Computed values

crystal	system	functional	remark	result
hydroxylated α-Al2O3(0001) surface with 15.3 bridging OH groups per nm²	Al atom (in C2H6AlO; bonded to O and C, and to 2 O of the surface) of the adsorbed product of the step O-AlMe2* + H2O2 → O-AlMe(OMe)* + H2O (earlier: AlMe3 monomer binds at O-H and loses Me as CH4), coverage 0.73 per nm²	HSE06 ΔSCF on r²SCAN+rVV10 geometries	not checked against measurements; the product may have lower forms	aluminum 2p3/2 core-electron binding energy shift (ΔCEBE) from Al bonded to 3 C in an isolated Al(CH₃)₃ molecule -1.87 eV
AlN (0001) face with adsorbed fluorine (F/top-layer Al atomic ratio = 0.75)	surface Al atom (bonded to 3 N, and to F of the adsorbate; 1.8 Å below the adsorbate-free surface's top heavy atom) beside intact adsorbed HF, coverage 1.00 per nm²	r²SCAN ΔSCF on r²SCAN+rVV10 geometries	its lab check passed, but had no case like this; the slab has an unscreened polarization field; partly dissociated, with a bond stretched by over 18%; the slab's own field lowers the top's lines by roughly 0.55 eV against the substrate's; a bond of the surface opens	ΔBE(Al 2p3/2) vs. the substrate peak 0.42 eV; initial-state part of BE(Al 2p3/2) − BE(substrate Al 2p3/2) 0.05 eV